Q: What does HSE06 give for Si_3≡Si• with added OH near the interface of HfSiO₄ on Si(001) (0.6 Å from the bottom HfSiO₄/Si(001) interface (interface 2), on the Si side) (remark: one site in one model; the site was built around H, so may be tight; a lower structure may be missing; its depth differs with its charge; not checked against measurements)?
A: The passivation reaction energy (negative = exothermic) with O₂ and H₂ molecules as reservoirs, E_F at mid-gap of Si is -4.32 eV and the energy of the passivation reaction consuming H₂O and liberating 1/2 H₂, for a Fermi level in the middle of the Si gap (negative values exothermic) is -1.71 eV.

Task: estimate the r²SCAN result for an O atom (bonded to 2 Ga and 2 Zn; 3.05 Å from the defect) at an O vacancy (charge 0; the missing O was bonded to 1 Ga and 2 Zn; nearest metals Ga at 1.4 Å, Zn at 1.5 Å, Zn at 1.8 Å, Ga at 3.3 Å and Ga at 3.4 Å) in a-Ga-Zn-O (cation ratio Ga:Zn = 1:1) (remark: such values missed their lab check; a learned potential made the glass).
Answer: ¹⁷O NMR quadrupolar coupling parameter C_Q -3.24 MHz and electric field gradient asymmetry parameter 0.68

Task: estimate the RPBE//r2SCAN+rVV10 result for the reaction HF(g) → F(surface) + 1/2 H2(g) on F-covered Rh(100) at a coverage of 0.9 F atoms/nm², starting from the clean surface (A = 1.15 nm² per surface cell) (remark: r2SCAN+rVV10 missed its lab check).
Answer: average reaction energy from zero to this coverage 0.20 eV

Task: estimate the r2SCAN+rVV10 result for Si(OEt)4 adsorbed on bare monoclinic HfO2(001) (intact molecule, surface coverage 0.95 nm^-2) (remark: not checked against measurements; partly dissociated, with a bond stretched by over 18%; the surface is metastable, as it has a lower form; at best metastable, as a reacted form is lower in r2SCAN+rVV10).
Answer: ΔE_ads (negative means binding) -3.65 eV

Q: What does r2SCAN + harmonic transition-state theory give for H hopping between interstitial positions in tantalum nitride (Ta₄N₃) (I4/mmm) (tunnelling ignored, direction of most rapid transport, along the (001) planes) (remark: not checked against measurements)?
A: The base-10 logarithm of the diffusivity D (m²/s) at 100 °C is -45.7, the base-10 logarithm of the diffusivity D (m²/s) at 400 °C is -27.7, the base-10 logarithm of the diffusivity D (m²/s) at 800 °C is -19.5, the apparent activation energy of the diffusion coefficient at 400 °C is 2.97 eV and the base-10 logarithm of the Arrhenius prefactor for diffusion in m²/s at 400 °C is -5.5.

Q: What does HSE06//r2SCAN+rVV10 give for the removal of one surface atom as GaO(g) on GaAs(110) slab, initially bare, with O surface coverage of 13.3 atoms per square nanometre (A = 1.35 nm² per surface cell) (remark: not checked against measurements; a rebuilt layer, which a real surface needn't reach; an upper bound)?
A: The ΔE_removal at the most favorable site found, with any ligands drawn from the surface is 5.42 eV.

Q: What does HSE06 give for the Hf-Ge pair (Hf_Zr–Ge_Zr) in monoclinic zirconia (P2₁/c) (charge -1, spin 1/2, about C1 symmetry, nucleus: Zr with 7 O at 2.04 to 2.28 Å, 3.65 Å from the atom with the most spin) (remark: this charge is never the stable one)?
A: The quadrupole interaction constant eQV_zz/h for zirconium-91 is -21.6 MHz, the asymmetry parameter η is 0.36, the spin-up minus spin-down electron count in the atom's Voronoi cell is 0.011 electrons, the s-projected spin magnetization within the atom's PAW sphere is 0.002 electrons, the PAW-sphere p spin population of the atom is 0.001 electrons and the d-projected spin magnetization within the atom's PAW sphere is 0.009 electrons.

Task: estimate the HSE06 on r2SCAN geometries result for an extra Pd atom in amorphous HfO2 (charge -1, Fermi level at mid-gap, mean over cells' lowest sites) (remark: not checked against measurements; a learned potential made the glass; an electronic state is unsure; the glass settled further in some cells).
Answer: solution energy relative to an isolated Pd atom 0.34 eV

Task: estimate the HSE06 on r2SCAN geometries result for an O atom (bonded to 3 Ga; 2.76 Å from the defect) at an O vacancy with two H 4.2 and 7.2 Å away (charge +2; as one H on metal and a hydroxyl; the missing O was bonded to 3 Ga; the metals nearest to the vacant site are Ga at 1.9 Å, Ga at 2.2 Å, Ga at 2.3 Å, Ga at 3.0 Å and Ga at 3.0 Å) in a-In-Ga-O (cation ratio In:Ga = 1:5) (remark: such values missed their lab check; a learned potential made the glass).
Answer: ¹⁷O NMR quadrupolar coupling parameter C_Q 5.99 MHz

Q: What does r²SCAN give for interstitial Si near the interface of SiO2 on Si3N4 (2.4 Å into the amorphous Si3N4 from interface 1, bonded to 2 N + 1 O + 1 Si at charge +2, bonded to 2 N + 1 Si at charge -2) (remark: one site in one model; includes a wider rearrangement of the stack; the defect moves or rebonds away from this site; the same calculation in HSE06 missed its lab check)?
A: The effective U for charge state +1 is 0.85 eV.

Q: What does r²SCAN give for the fluorine-decorated oxygen vacancy close to the a-Al₂O₃/bixbyite-In₂O₃(001) interface (4.7 Å past interface 1 into the bixbyite In₂O₃) (remark: one site in one model; not checked against measurements)?
A: The binding energy (positive if bound) relative to interstitial F 7.2 Å into the bixbyite In2O3 (Fermi level at the VBM of bixbyite In2O3) is 3.29 eV.

Q: What does HSE06 give for the O-La pair (Oᵢ–La_Al) in corundum (alumina) (most stable geometry for each charge state) (remark: not checked against measurements)?
A: The formation enthalpy change ΔH_f of the defect (q = -2, E_F = E_VBM) at -1.5% hydrostatic volumetric strain is 698 meV, the formation enthalpy change ΔH_f of the defect (q = -2, E_F = E_VBM) at +1.5% hydrostatic volumetric strain is -692 meV, the formation enthalpy change of the defect in charge state -2 with -2% equibiaxial strain in the (001) plane, Fermi energy at the valence-band edge is 1732 meV, the formation enthalpy change of the defect in charge state -2 with +2% equibiaxial strain in the (001) plane, Fermi energy at the valence-band edge is -2149 meV, the formation enthalpy change of the defect in charge state -2 with uniaxial loading along [100] to -1% strain, preferred orientation, Fermi energy at the valence-band edge is 287 meV and the formation enthalpy change of the defect in charge state -2 with uniaxial loading along [100] to +1% strain, preferred orientation, Fermi energy at the valence-band edge is -416 meV.

Q: What does r²SCAN give for an O atom (bonded to 3 Ga; 2.95 Å from the defect) at an O vacancy with one H 2.6 Å away (charge -1; as H on metal; the missing O was bonded to 1 In and 2 Ga; the metals nearest to the vacant site are Ga at 1.4 Å, In at 1.9 Å, Ga at 2.1 Å, Zn at 3.1 Å and Ga at 3.4 Å) in amorphous InGaZnO_x (In/Ga/Zn molar ratio 1/4/1) (remark: such values missed their lab check; a learned potential made the glass; metals trap two of the electrons, and in HSE06 such forms are almost never as stable as charge +1)?
A: The ¹⁷O NMR quadrupolar coupling parameter C_Q is 6.15 MHz and the electric field gradient asymmetry parameter is 0.28.

Q: What does HSE06-D3(BJ)//r2SCAN+rVV10 give for the reaction BH2* → BH* + H* (decomposition of an adsorbed fragment; the group's H moves to a surface Si atom that is two bonds from its site) at two neighbouring atoms of a step's edge (Si-BH2 and bare Si) on otherwise H-covered 4H-SiC(000-1) with bilayer steps (2.62 nm² cell) (remark: not checked against measurements)?
A: The reaction energy is 0.43 eV.

Q: What does r²SCAN give for the Ni-doped Σ13 (320)[001] symmetric tilt GB in fcc Cu (occupying Cu lattice sites, 4.34 solutes per nm²) (remark: the solute's site lies off the boundary plane)?
A: The d_min(Ni-Cu) is 2.35 angstrom, the Bader charge q_B of the Ni impurity is -0.08 e and the solute-induced expansion normal to the boundary (relative to the clean boundary) is -0.06 angstrom.

Q: What does DD-PBE0 on HSE06 geometries give for Bi on Si's site next to C on Si's site in diamond cubic Si (Fd-3m) (charge 0, spin 1/2, about C3v symmetry, nucleus: Bi with 1 C at 2.60 Å and 3 Si at 2.65 Å, part of the defect, 2.6 Å from the atom with the most spin) (remark: the isotropic part lacks core polarization)?
A: The A_iso(²⁰⁹Bi) is 6531 MHz and the anisotropic ²⁰⁹Bi hyperfine constant b (A∥ = a + 2b) is 33.9 MHz.

Task: estimate the HSE06 at r2SCAN's lattice result for the F-B pair (Fᵢ–B_Ga) in wurtzite gallium nitride (P6₃mc) (charge 0, C1 but nearly Cs symmetry, local vibrational mode: the highest of 7, shared by the defect's B and F).
Answer: harmonic frequency 1123 cm-1

Q: What does PBEsol give for Ar at the Cu(111)/Ta₂N(0001) coincidence interface (trigonal Ta₂N, Ta-terminated) (solute coverage 1 atom per 0.72 nm², 13:9 coincidence cell, 13.9° rotation, Ta₂N strained -1.2% and -1.2%) (remark: not checked against measurements; an idealized interface, with no sites tried inside the Ta2N)?
A: The segregation energy at the most stable site, relative to a substitutional site in bulk Cu (negative = favorable segregation) is -0.35 eV.

Task: estimate the harmonic transition-state theory on rev-vdW-DF2 result for the reaction TaH(NH2)Cp2* → Ta(NH2)Cp2* + H* on N-terminated ε-TaN(10-11) (remark: this method missed its lab check on barriers).
Answer: lg(k_rev/s⁻¹) at 300 °C, site-normalised, unit coverages 1.6

Q: What does r2SCAN+rVV10//rev-vdW-DF2 give for the reaction chd* → cyclo[CH2CHCHCHCHCH]* + H* on Mo(110) precovered with 2.3 (EtCp) per nm² (1.75 nm² cell, chd: 1,3-cyclohexadiene) (remark: the same calculation in rev-vdW-DF2 missed its lab check on clean surfaces' barriers; any barrier to entering the layer is left out)?
A: The apparent activation energy relative to the gas-phase reactant is -1.24 eV.

Task: estimate the harmonic transition-state theory on r2SCAN+rVV10//rev-vdW-DF2 result for reaction of adsorbed Ir(acac) with adsorbed O to give adsorbed Ir and adsorbed CH₃C(O)₂CHC(CH₃)O on Ir(100) (acac: acetylacetonate) (remark: the same calculation in rev-vdW-DF2 missed its lab check on barriers).
Answer: log10(k_f/s⁻¹) at 200 °C, per site at unit coverages -4.7, log10(k_f/s⁻¹) at 300 °C, per site at unit coverages -1.5, log10(k_f/s⁻¹) at 400 °C, per site at unit coverages 0.7 and lg(k_rev/s⁻¹) at 300 °C, site-normalised, unit coverages 3.8

Task: estimate the r2SCAN-D4//ωB97X-D3(BJ) result for the gas-phase ion-pair formation e⁻ + InCl2(iPr-amd) → InCl2⁻ + iPr-amd⁺ (rearranged) + e⁻ (iPr-amd: N,N'-diisopropylacetamidinato) (remark: not checked against measurements).
Answer: E_th (thermochemical, 0 K) 5.91 eV

Q: What does DD-RSH-CAM give for an In-for-As substitution in monoclinic arsenic triselenide (4e position, CN = 3 (Se), average neighbour distance 2.42 Å) (remark: a charge may not be stable; a lower state may be missing)?
A: The (−1/−2) charge transition level below the CBM is 0.17 eV.

Q: What does ωB97M-V/SMD//B3LYP-D4 give for the reaction of W(O)₂(OH)(NHW(O)₂(OH)) with HCl in water to yield W(O)₂(OH)(NH₂) and W(O)₂Cl(OH) (1 mol dm⁻³ in pure water, undissociated forms, no explicit solvent) (remark: checked against only a few measurements)?
A: The Δ_rG(25 °C) is -54.2 kJ/mol and the electronic energy change of the reaction is -60.3 kJ/mol.

Task: estimate the HSE06 on r2SCAN geometries result for 4H-SiC (P63mc) with Be on 1.56% of the Si sites (7.6×10²⁰ cm⁻³) (periodic array of neutral dopants, site beside 4 C (hexagonal), at the undoped r2SCAN lattice, site symmetry 3m, no spin-orbit coupling) (remark: not checked against measurements).
Answer: calculated undoped band-gap energy E_g0 3.136 eV

Task: estimate the LAK on r2SCAN geometries result for AlAs:Ge (F-43m, N_Ge = 3.4×10²⁰ cm⁻³, 1.56% of Al sites) (periodic charge-neutral doping, pristine r2SCAN lattice constants, SOC not included) (remark: not checked against measurements).
Answer: mag. moment/dopant 0.96 μ_B, Ge local moment 0.17 μ_B and contribution of Ge's neighbours to the magnetic moment 0.25 μ_B

Task: estimate the PBEsol result for the band of the antisymmetric Si-C stretch of CH3 bonded to Si (mixed with the rock of CH3 bonded to Si; one mode per cell) at the reacting site after the step SiMe3(NMe2) → SiMe3* + NMe2* on fully dehydroxylated α-quartz SiO₂(0001) (siloxane-terminated) (A_cell = 1.4 nm²) (remark: the product may have lower forms).
Answer: average bond length for the stretching mode 1.867 angstrom

Q: What does r²SCAN give for 2H-CdS (P6₃mc) with Br substituting for 2.78% of the S, 5.5×10²⁰ cm⁻³ (neutral dopants in a periodic supercell, lattice constants fixed at the undoped r2SCAN+rVV10 values, without SOC) (remark: not checked against measurements)?
A: The E_F − E_C (undoped host with the same number of electrons in jellium) is 0.950 eV.

Q: What does r²SCAN give for an O vacancy near the interface of SiO₂ on Si-strained Si₀.₇₅Ge₀.₂₅(001) (2.0 Å into the amorphous SiO2 from interface 1, total charge +1, reaction: among the atoms of Si-H-Si, a step that breaks Si-H and forms Si-Si and O-H) (remark: one path at one site in one model; the products have a lower arrangement; not checked against measurements)?
A: The energy change of the reaction (products minus reactants) is 1.07 eV.

Task: estimate the r2SCAN-D4/SMD//B3LYP-D4 result for acid hydrolysis of the Si–O bond in the SiGe cluster model Si(GeH₃)₃-OH by aqueous H₃O⁺ (3 extra explicit H2O, [etchant] = 1 M, associative pathway) (remark: this method missed its lab check; probably too high, as the hydronium must stay beside the bond).
Answer: ΔG‡ at 25 °C (maximum rise in G from the reactants or any prior minimum) 71.3 kJ/mol and decadic logarithm of the Eyring–Polanyi rate per bond in s⁻¹ at 25 °C with etchant at 1 mol dm⁻³ 0.3

Task: estimate the harmonic transition-state theory on RPBE//rev-vdW-DF2 result for the reaction AlH(CH3)2* → AlH(CH3)* + CH3* on Al/Ni-terminated NiAl(110) precovered with 2.4 (Cp) per nm² (1.64 nm² cell) (remark: the search may have missed a lower arrangement of the layer; any barrier to entering the layer is left out).
Answer: decadic logarithm of the reactive sticking coefficient at 300 °C in the absence of blocking by the layer -6.8

Task: estimate the HISS result for Al substituting for Si near the SiO₂/Al₀.₂₅Ga₀.₇₅N interfaces on both polar faces (1.3 Å into the amorphous SiO2 from interface 2, the N face, (000-1), of Al0.25Ga0.75N against SiO2, at a site bonded to 1 N + 3 O, Fermi level at the VBM of Al0.25Ga0.75N, against fcc Al and Si) (remark: one site in one model; a hybrid's energy for a metal is a doubtful reference; not checked against measurements).
Answer: ΔH_f (q = +1) 0.23 eV, ΔH_f (q = 0) 1.45 eV and ΔH_f (q = -1) 2.46 eV